crystal & space group & method & incompressibility [GPa] \\
\hline
VW3 & Immm & DFT (PBEsol) & 293 \\
Rh₂CuAl & P4/mmm, tetragonal & DFT (PBEsol) & 218 \\